SnZnZr [P6₃/mmc, #194] | MACE-MPA-0 (machine-learned potential) (remark: doubtful: it relaxed to a cell whose proportions differ from the given one's by over 8%) | shear modulus (Hill average): 44.24 GPa | Young's modulus (Hill average): 114.3 GPa | Poisson's ratio (Hill average): 0.292 | longitudinal speed of sound in a polycrystal: 4.423 km/s | transverse speed of sound in a polycrystal: 2.397 km/s | elastic Debye temperature: 294.4 K
Mg2Cd2HgS5 [Imm2] | MACE-MPA-0 (machine-learned potential) | shear modulus (Hill average): 16.06 GPa | Young's modulus (Hill average): 43.64 GPa | Poisson's ratio (Hill average): 0.359 | longitudinal speed of sound in a polycrystal: 4.173 km/s | transverse speed of sound in a polycrystal: 1.957 km/s | elastic Debye temperature: 223.9 K
SnSi9 [Imm2] | PET-OMAD-S (machine-learned potential) | shear modulus (Hill average): 43.03 GPa | Young's modulus (Hill average): 109.6 GPa | highest zone-centre vibration of the computed cell: 492.4 cm⁻¹ | Poisson's ratio (Hill average): 0.273 | Vickers hardness (empirical estimate): 6.497 GPa | longitudinal speed of sound in a polycrystal: 6.886 km/s
Ti2MoPd [P4/mmm] | MACE-MPA-0 (machine-learned potential) | shear modulus (Hill average): 52.92 GPa | Young's modulus (Hill average): 142.5 GPa | elastic constant C11: 249.2 GPa | elastic constant C12: 110.6 GPa | elastic constant C13: 106.5 GPa | elastic constant C33: 243.8 GPa
YCaS₂ [P6₃/mmc, #194] | PET-OMAD-S (machine-learned potential) | shear modulus (Hill average): 37.63 GPa | Young's modulus (Hill average): 96.64 GPa | elastic constant C11: 112.9 GPa | elastic constant C12: 48.82 GPa | elastic constant C13: 56.00 GPa | elastic constant C33: 125.7 GPa
CuBaGe [P6₃/mmc, #194] | PET-MAD-S 1.6 (machine-learned potential) | shear modulus (Hill average): 22.03 GPa | Young's modulus (Hill average): 57.67 GPa | elastic constant C11: 77.55 GPa | elastic constant C12: 41.41 GPa | elastic constant C13: 34.28 GPa | elastic constant C33: 77.59 GPa
Mg₂Si₂Bi₃Sb [C2, #5] | GGA-PBEsol | shear modulus (Hill average): 14.78 GPa | Young's modulus (Hill average): 39.36 GPa | Poisson's ratio (Hill average): 0.332 | longitudinal speed of sound in a polycrystal: 3.256 km/s | transverse speed of sound in a polycrystal: 1.634 km/s | elastic Debye temperature: 171.8 K
Ag₂SrS₂ [I4₁/amd, #141] | PET-OMat-S (machine-learned potential) | shear modulus (Hill average): 15.50 GPa | Young's modulus (Hill average): 40.99 GPa | elastic constant C11: 58.96 GPa | elastic constant C12: 14.82 GPa | elastic constant C13: 28.91 GPa | elastic constant C33: 103.3 GPa
ordered HgSe₀.₂Te₀.₈ [R3m, #160] | Stillinger-Weber (force field) | shear modulus (Hill average): 15.06 GPa | Young's modulus (Hill average): 40.55 GPa | elastic constant C11: 66.15 GPa | elastic constant C12: 34.22 GPa | elastic constant C13: 31.62 GPa | elastic constant C33: 68.29 GPa
MoPAs [Cmc2₁, #36] | MACE-MPA-0 (machine-learned potential) | shear modulus (Hill average): 91.65 GPa | Young's modulus (Hill average): 228.9 GPa | Poisson's ratio (Hill average): 0.249 | longitudinal speed of sound in a polycrystal: 6.177 km/s | transverse speed of sound in a polycrystal: 3.571 km/s | elastic Debye temperature: 472.9 K
MgCdSi2Sb2As2 [C2] | Hartree-Fock | shear modulus (Hill average): 37.45 GPa | Young's modulus (Hill average): 92.84 GPa | highest zone-centre vibration of the computed cell: 401.4 cm⁻¹ | energy of mixing from MgCdSi2As4 and MgCdSi2Sb4 in the I-4 structure: 33.10 meV/atom | Poisson's ratio (Hill average): 0.240 | longitudinal speed of sound in a polycrystal: 5.021 km/s
AgNa₂PO₄ [I4̄2m, #121] | PET-MAD-S 1.6 (machine-learned potential) | shear modulus (Hill average): 21.98 GPa | Young's modulus (Hill average): 59.59 GPa | elastic constant C11: 100.5 GPa | elastic constant C12: 65.18 GPa | elastic constant C13: 52.69 GPa | elastic constant C33: 84.50 GPa